DFT results

Formula, Symmetry, Case, Method, Remark, Result
a-In-Ga-O (cation ratio In:Ga = 1:5), -, "O atom (neighbours Ga at 1.83 Å (which has 4 O), Ga at 1.87 Å (3 O), Ga at 1.95 Å (5 O); 3.24 Å from the defect) at an O vacancy holding one H (charge 0; as H on metal; the missing O was bonded to 3 Ga; nearest metals Ga at 1.9 Å, Ga at 1.9 Å, Ga at 2.5 Å, Ga at 3.3 Å and Ga at 3.5 Å)", r2SCAN, a learned potential made the glass; this form is never the stable one in HSE06, spin-up minus spin-down s-electron count in the atomic PAW sphere 0.006 electrons; on-site p spin magnetisation within the PAW radius 0.042 electrons
lone bismuth adatom on otherwise adsorbate-free β-Mo2N(001), -, -, rev-vdW-DF2, the same calculation in r2SCAN+rVV10 missed its lab check on barriers, adatom migration barrier for hopping in the most favorable direction 1.456 eV
monoclinic HfO2, P21/c, "N on O's site next to N on O's site, on the O site with 3 Hf neighbours at a mean 2.08 Å and the O site with 3 Hf neighbours at a mean 2.08 Å, net spin 1 μB at charge +3 and 2 μB at charge +2, in a metastable form at charge +3", r2SCAN, "it has rearranged away from the named sites; the spin is unsure; from an extrapolated curve; such barriers missed their lab check, and real ones can be far lower", "classical barrier to electron trapping by the defect in charge state +3, from configuration-coordinate curves 1.09 eV"
clean m-ZrO2(-111), -, "surface Zr atom (bonded to 6 O, and to O of the adsorbate; 0.9 Å below the adsorbate-free surface's top heavy atom; one of 2 alike) beside intact adsorbed CoCp(CO)2, 0.75 nm⁻² coverage", HSE06 ΔSCF on r2SCAN+rVV10 geometries, "its lab check passed, but had no case like this; less sure, as electrons probably drifted into a level that the hole pulls down; less sure for a transition metal in a compound", Zr 3d5/2 binding energy shift relative to the substrate peak 0.03 eV